formula	symmetry	case	method	remark	result
YNi2Zn	Pmma	-	PET-OMat-S (machine-learned potential)	-	V/N 16 A^3/atom
Na2CoSe2	Ibam	Li substituting for Co, 1 in 6	DFT-PBEsol	not the ground state	density of states within about 0.4 eV of the Fermi energy 0.618 states/eV per atom; spin polarisation of the electronic states near the Fermi level -50.42 %; M_tot per cell 15.51 μ_B; maximum spin magnetic moment on a single atom 2.186 μ_B
NiAg2Al3	P-6m2, no. 187	neutral Al_i, 24-atom host supercell, chemical potentials taken from the elemental phases	DFT-PBEsol	-	E_form 1.5 eV
MgNb2Ir2	P4/mbm, no. 127	-	DFT-PBEsol	-	density of states within about 0.4 eV of the Fermi energy 0.632 states/eV per atom